When Pd on Si's site in zinc-blende GeSi (F-43m) is calculated with DFT-HSE06, the nearest-neighbour Pd–Ge distance, charge state 0 is 2.37 angstrom, the Δr(Pd) from the lattice site, q = 0 is 0.24 angstrom, the nearest-neighbour Pd–Ge distance, charge state -1 is 2.38 angstrom and the Δr(Pd) from the lattice site, q = -1 is 0.14 angstrom.